DFT results

r²SCAN on HSE06 geometries gives the As–Cd complex (As_{N}–Cd_{Ga}) in wurtzite gallium nitride (q = 0, S = 1/2, approximate Cs symmetry) an integrated spin density summed over all As sites of 0.45 electrons, an integrated spin density summed over all Cd sites of 0.10 electrons, an integrated spin density summed over all Ga sites of 0.04 electrons and an integrated spin density summed over all N sites of 0.41 electrons. PBEsol on HSE06 geometries predicts that the N–O complex (N_{As}–O_{As}) in cubic gallium arsenide (q = 0, S = 1/2, approximate Cs symmetry) (remark: this charge is never the stable one) has an integrated spin density summed over all As sites of 0.32 electrons, an integrated spin density summed over all Ga sites of 0.55 electrons, an integrated spin density summed over all N sites of 0.08 electrons and an integrated spin density summed over all O sites of 0.05 electrons.